Calculated properties

La<sub>2</sub>Co<sub>2</sub>O<sub>3</sub>Te<sub>2</sub> [I4/mmm, No. 139], (001) surface by DFT (r2SCAN) → surface energy γ 0.69 J m-2
Ca2Al3Si [P6/mmm], (10-11) surface by DFT (r2SCAN) → surface energy γ 1.01 J m-2
Rb<sub>2</sub>CrF<sub>5</sub> [Pnma, No. 62], (103) surface by r2SCAN+rVV10 → surface energy γ 0.42 J m-2
YCuSeS [P3m1, No. 156], (10-13) surface by DFT (r2SCAN) → surface energy γ 0.50 J m-2
C<sub>4</sub>S<sub>2</sub>F<sub>12</sub> [P2<sub>1</sub>/c, No. 14], (10-1) surface by r2SCAN+D4 → surface energy γ 0.09 J m-2
CoNi [Fd-3m, No. 227], (331) surface by DFT (r2SCAN) → surface energy γ 2.52 J m-2
V<sub>8</sub>Cr [I4/mmm, No. 139], (100) surface by DFT (r2SCAN) → surface energy γ 2.45 J m-2
DyP [Fm-3m], (100) surface by DFT (r2SCAN) → surface energy γ 0.84 J m-2
CaNi<sub>2</sub>SiAs [I4mm, No. 107], (102) surface, spin-unpolarized by DFT (r2SCAN) → surface energy γ 1.15 J m-2
HfAuGa [P-6m2, No. 187], (11-20) surface by DFT (r2SCAN) → surface energy γ 1.80 J m-2
Li<sub>2</sub>BaSiTe<sub>4</sub> [I-42m, No. 121], (211) surface by DFT (r2SCAN) → surface energy γ 0.37 J m-2
MnAlB [C2/m, No. 12], (111) surface by DFT (r2SCAN) → surface energy γ 1.69 J m-2
CaBi<sub>2</sub>O<sub>4</sub> [C2/m, No. 12], (001) surface by r2SCAN+rVV10 → surface energy γ 0.39 J m-2
ZnIn<sub>2</sub>SnP<sub>4</sub> [I-42m, No. 121], (101) surface by r2SCAN+rVV10 → surface energy γ 0.97 J m-2
Zr<sub>3</sub>NiO [Cmcm, No. 63], (010) surface, spin-unpolarized by DFT (r2SCAN) → surface energy γ 1.55 J m-2
wurtzite-stannite Cu<sub>2</sub>ZnSiS<sub>4</sub>, (120) surface by r2SCAN+rVV10 → surface energy γ 0.50 J m-2
Ga8BiAs7 [F-43m], (331) surface by DFT (r2SCAN) → surface energy γ 0.78 J m-2
NaGe<sub>2</sub>N<sub>3</sub> [Cmc2<sub>1</sub>, No. 36], (010) surface by DFT (r2SCAN) → surface energy γ 1.53 J m-2
Au<sub>7</sub>Tl<sub>2</sub> [R-3m, No. 166], (01-12) surface by DFT (r2SCAN) → surface energy γ 0.62 J m-2
NaCl [P6<sub>3</sub>/mmc, No. 194], (21-30) surface by DFT (r2SCAN) → surface energy γ 0.20 J m-2; vs lab value: NaCl (Fm-3m): surface energy = 0.3 J/m² (in air, splitting)
As<sub>16</sub>S<sub>17</sub> [P2, No. 3], (100) surface by r2SCAN+rVV10 → surface energy γ 0.14 J m-2
layered hexagonal MgMoN<sub>2</sub>, (10-14) surface by DFT (r2SCAN) → surface energy γ 2.86 J m-2
Mn<sub>2</sub>Al<sub>3</sub> [P4<sub>1</sub>32, No. 213], (111) surface by DFT (r2SCAN) → surface energy γ 1.50 J m-2
AgFe(SeO4)2 [C2/m], (001) surface by r2SCAN+U → surface energy γ 0.32 J m-2